{"compound": "low-density non-crystalline InGaZnO₄ (mass density 5.24 g/cm³)", "system": "Ga atom (bonded to 4 O at 1.84 to 1.88 Å), defect-free, quenched sample 8", "method": "HSE06 on r2SCAN geometries", "remark": "such values missed their lab check; a learned potential made the glass", "⁷¹Ga C_Q [MHz]": 11.6}